Calculated properties

F_O in the TiN(001)/m-HfO2(010)/TiN(001) stack with 7.5 excess O per nm², 10.0 angstrom from the electrode's outer atomic plane at interface no. 1, inside monoclinic HfO2, bonding partners 3 Hf, 9.4×10¹³ per square centimetre by LAK (remark: one site in one model) => q at E_F of the electrode 1 e, number of electrons the electrode gains from the defect, from Bader analysis 0.36, q_B(F), the net Bader charge -0.82 e
V_O defect in a stack of a-ZrO2 sandwiched between TiN(001) electrodes, with added O at an areal density of 5.2 nm⁻², in a-ZrO2, 9.6 Å from the outermost atomic plane of the electrode at interface 2, coordinated by 3 Zr, 8.6×10¹³ cm⁻² by HSE (remark: one site in one model; only metastable here) => q at E_F of the electrode 1 e, number of electrons the electrode gains from the defect, from Bader analysis 0.33, shortest Zr-Zr distance across the vacancy 3.47 Å
Al on Hf's site in a stack of monoclinic HfO2(010) between Mo(110) electrodes with 5.6 more O per nm², 5.4 Å from the electrode's outer plane at interface 1, in the monoclinic HfO2, at a site bonded to 7 O, 9.4×10¹³ per cm² by HSE (remark: one site in one model) => q at E_F of the electrode -1 e, number of electrons the electrode gains from the defect, from Bader analysis -0.37, shortest interatomic distance from the Al atom to a bonded neighbor, O 1.83 Å, q_B(Al), the net Bader charge 2.58 e